First-principles data

| formula | space group | system | theory | remark | result |
|---|---|---|---|---|---|
| monoclinic Cu2GeS3 | - | ε_biax = -1.5% in the (001) plane | PET-OMat-S (machine-learned potential) | - | mean atomic volume 18 Å3/atom |
| triclinic GaB4AsP3Sb | P1, triclinic | - | LDA | doubtful: it includes the strain energy of another functional's geometry | enthalpy of formation -0.1 eV atom⁻¹ |
| tetragonal Ca4Zn | I4/m, tetragonal | - | PBEsol | - | mean atomic volume 34 Å3/atom |
| CuAu-ordered Ga2AsSb | P-4m2 | - | PBEsol | - | a-axis lattice constant 4.167 Å; c-axis lattice parameter 5.889 Å; density ρ 5.458 g cm⁻³; mean NN distance 2.523 Å |